Compound & Space group & System & Functional & Remark & Result \\
\hline
bare β-Ga2O3(010) & - & ordered monolayer of the sulfonic acid C12H26O3S (R-SO3H → RSO3* + H*, R = dodecyl, H* on a surface anion), 1.46 molecules per nm², 1 per cell & optB88-vdW on rev-vdW-DF2 geometries & this kind of calculation missed its lab check; such changes were mostly too negative & ΔWF upon coating (vacuum-level offset, band bending not included) -0.66 eV \\
a-In–Ga–Zn–O with cation ratio In:Ga:Zn = 2:1:1 & - & H atom (neighbours Zn at 1.70 Å (which has 3 O), In at 1.85 Å (4 O), In at 2.26 Å (4 O); nearest O at 2.37 and 2.48 Å) at an O vacancy holding one H (charge -1; as H on metal; the missing O was bonded to 3 In and 1 Zn; nearest metals Zn at 1.7 Å, In at 1.9 Å, In at 2.0 Å, In at 2.4 Å and Ga at 3.7 Å) & LAK on r²SCAN geometries & such values missed their lab check, which had only other elements; a learned potential made the glass; it may ionize in a larger cell; metals trap two of the electrons, and in HSE06 such forms are almost never as stable as charge +1 & quadrupolar coupling C_Q(²H) 0.061 MHz; EFG asymmetry parameter η 0.35 \\
Mg1 O1 & - & (B_Mg–Li_Mg) defect complex, charge -1, spin 1/2, about Cs symmetry, nucleus: Li with 6 O at 2.06 to 2.18 Å and 1 B at 2.50 Å, part of the defect, 2.5 Å from the atom with the most spin & DD-PBE0 on HSE06 geometries & - & isotropic HFCC of ⁷Li 2.65 MHz; anisotropic ⁷Li hyperfine constant b (A∥ = a + 2b) 0.90 MHz; nuclear quadrupole coupling constant of lithium-7 0.02 MHz; local spin population from Voronoi analysis 0.004 electrons \\
ZnO & P63mc & wurtzite structure, in compression along [0001], other stresses relaxed & r2SCAN meta-GGA & - & relative volume change at 0.8% compressive strain -0.3 %; relative volume change at 2% compressive strain -0.7 %; relative volume change at 4% compressive strain -1.3 %; relative volume change at 6% compressive strain -2.0 %; relative volume change at 8% compressive strain -2.7 %; relative volume change at 8.8% compressive strain -2.9 % \\
loss of H⁺ from the neutral complex [Mg(C2H6O7P2)(H2O)4] to give [Mg(C2H5O7P2)(H2O)4]⁻ in water & - & ligand, in any protonation state: 1-hydroxyethane-1,1-diphosphonate & LC-ωPBE-D3(BJ)/SMD//B3LYP-D4 with no outer waters and a literature proton hydration energy & the same calculation in ωB97M-V/SMD missed its lab check; the method's mean absolute error on like measurements is 4.1 log units & acidity constant pK_a at 25 °C 7.9 \\
clean Ag(111) surface after uptake of 10.4 O atoms/nm² & - & removal of one surface atom as AgO(g), A = 0.86 nm² per surface cell & rev-vdW-DF2//r²SCAN+rVV10 & not checked against measurements; a rebuilt layer, which a real surface needn't reach; an upper bound & minimum removal energy over the sites sampled, any ligands coming from the surface 3.98 eV \\
Pd2 Si1 & P-62m & vacancy-assisted sodium migration, replacing palladium, with a palladium-site vacancy as its partner & optB86b-vdW on r²SCAN geometries & not checked against measurements; activation energies built on it missed their lab check & migration barrier within the (001) plane 1.25 eV; E_m (3D), upper bound 1.68 eV; maximum saddle-point energy of the dopant-moving jumps, with the lowest dopant–vacancy pair as zero 0.55 eV \\
the reaction SiH2Cl2* → SiHCl2* + H* on Si-terminated CoSi2(111) precovered with 3.4 (EtCp) per nm² & - & 1.49 nm² cell & RPBE//rev-vdW-DF2 & the layer has a lower arrangement that the search missed; the barrier may be too high, as the path starts above the reactants' lowest state; DFT didn't follow the whole path; the clean surface's cell may differ in width; the clean surface's value is doubtful & change in transition-state energy from the clean surface, with both energies relative to the gas 0.52 eV \\